We ran HSE06 hybrid DFT on an N vacancy near the interface of SiO2 on Si3N4 (model 2) (d = 4.9 Å from interface 2 into a-Si3N4, local coordination 3 × Si) (remark: one site in one model; this method missed its lab check) and found that its isotropic 29Si hyperfine splitting constant of the atom bearing the most spin density, in the 0 charge state is -153.5 MHz.